DFT results

formula	system	functional	remark	result
amorphous InGaZnO4 of low density (5.24 g/cm³)	Ga atom (neighbours O at 1.82, 1.84 and 1.90 Å; H at 1.56 Å; nearest metal Zn at 3.09 Å; 1.56 Å from the defect) at interstitial H (charge -1; as H on metal; nearest metals Ga at 1.6 Å, Zn at 3.1 Å, Zn at 3.2 Å, Ga at 3.2 Å and Zn at 3.3 Å)	r²SCAN ΔSCF	not checked against measurements; a learned potential made the glass; usually not the lowest form at this charge; without the cell's charged background, about 0.2 eV higher per unit of positive charge	Ga 2p BE shift vs. mean Ga BE of the defect-free film -0.56 eV
beta-Ga2O3	Sn dopant on a Ga site, charge +1, on the Ga site with 6 O at 1.94 to 2.07 Å, atom: Ga with 6 O at 1.92 to 2.13 Å, 3.1 Å from the defect	HSE06 ΔSCF on r²SCAN geometries	such values missed their lab check, which had only other elements	Ga 2p core-level shift relative to the same site in the perfect crystal 0.46 eV; Ga 2p core-level shift with respect to the site-averaged pristine bulk value 0.42 eV